Al₈Cu₄Yb [Immm, orthorhombic], neutral copper-on-aluminum antisite (10-fold site), 26-atom simulation cell, with respect to the elemental phases; r2SCAN; defect formation energy -0.36 eV